DFT results

compound & symmetry & system & method & remark & out-of-plane strain ε_⊥ for the (0001) orientation [%] \\
\hline
InGaP2 & P3m1, no. 156 & +1.5% biaxial strain in the (0001) plane & DFT (PBE) & - & -0.598 \\
BaSrTi2O6 & R3m, no. 160 & -2.4% biaxial strain in the (0001) plane & DFT (PBE) & - & 0.982 \\
WMo3N4 & P63mc & -2% biaxial strain in the (0001) plane & DFT (r2SCAN) & - & 1.247 \\
WMoN2 & P6_3/mmc, no. 194 & -1.6% biaxial strain in the (0001) plane & DFT (PBEsol) & - & 0.911 \\
GaAlPSb & P3m1, no. 156 & +1% biaxial strain in the (0001) plane & DFT (PBEsol) & - & -0.420 \\
Pb5SiC2 & P3m1, no. 156 & -1.5% biaxial strain in the (0001) plane & DFT (PBEsol) & - & 1.517 \\
VSnS2Se2 & P3m1, no. 156 & +2.25% biaxial strain in the (0001) plane & PBE+D3(BJ) & - & -1.896 \\
In3AlO6 & R3, no. 146 & -1.6% biaxial strain in the (0001) plane & DFT-LDA & - & 1.593 \\
Cr2NbMoN4 & P3m1, no. 156 & +1.5% biaxial strain in the (0001) plane & DFT (PBEsol) & - & -0.716 \\
GaAlNP & P3m1 & +1% biaxial strain in the (0001) plane & DFT (PBEsol) & - & -0.551 \\
Pd3Sn & P-6m2, no. 187 & -1.2% biaxial strain in the (0001) plane & DFT-LDA & - & 1.272 \\
Mg2AuCu3 & R-3m & -0.75% biaxial strain in the (0001) plane & DFT (PBE) & - & 0.538 \\
HfZrSe4 & P-3m1, no. 164 & +2.25% biaxial strain in the (0001) plane & PBE+D3(BJ) & - & -0.931 \\
In5P4Sb & R3m & -3% biaxial strain in the (0001) plane & DFT (PBEsol) & - & 2.085 \\
ScInN2 & R-3m, no. 166 & -0.75% biaxial strain in the (0001) plane & DFT (PBEsol) & - & 0.427 \\
HfZrNbN3 & P-3m1 & +1.5% biaxial strain in the (0001) plane & DFT (PBEsol) & - & -1.300 \\
HgPbO3 & R32, no. 155 & -2% biaxial strain in the (0001) plane & DFT (r2SCAN) & - & 2.631 \\
SiO2 & P6_422, no. 181 & -0.8% biaxial strain in the (0001) plane & DFT (r2SCAN) & - & 0.945 \\
SnGe9Si6 & P3m1 & +2.4% biaxial strain in the (0001) plane & DFT (PBE) & - & -0.734 \\
6H-SiC & - & +0.5% biaxial strain in the (0001) plane & DFT (PBE) & - & -0.094 \\
CoNi4Cu5 & P-6m2, no. 187 & -0.75% biaxial strain in the (0001) plane & DFT (PBEsol) & doubtful & 0.452 \\
W2Mo2S3Se5 & P3m1 & -1.6% biaxial strain in the (0001) plane & PBE+D3(BJ) & - & 0.592 \\
Cu3Se2Te & P3m1 & +2% biaxial strain in the (0001) plane & DFT (PBEsol) & - & -1.134 \\
Ge4S7Se & P3m1, no. 156 & +1% biaxial strain in the (0001) plane & PBE+D3(BJ) & - & -1.166 \\
mitrofanovite Pt3Te4 & R-3m & -0.8% biaxial strain in the (0001) plane & PBE+D3(BJ) & - & 0.974 \\
HfZrN2 & P-6m2, no. 187 & -1.2% biaxial strain in the (0001) plane & DFT (PBEsol) & - & 0.618 \\
WC-type MoP & - & -1.2% biaxial strain in the (0001) plane & DFT (PBEsol) & - & 0.779 \\
Ga5P2As3 & R3m, no. 160 & -3% biaxial strain in the (0001) plane & DFT (PBEsol) & - & 1.449 \\
Y2ScInN4 & R3m, no. 160 & -1.5% biaxial strain in the (0001) plane & DFT (PBEsol) & - & 0.846 \\
MoReS2Se2 & P-6m2 & +1% biaxial strain in the (0001) plane & r²SCAN+D3(BJ) & - & -0.857 \\
ZnSiAsSb & R3m & +1% biaxial strain in the (0001) plane & DFT (PBE) & - & -0.577 \\
Al2NP & P3m1 & +1.5% biaxial strain in the (0001) plane & DFT (PBE) & - & -0.733 \\